DFT results

## Ga4P3Bi (R3m, #160)
PET-OMAD-S (machine-learned potential) results
bulk modulus B: 66 GPa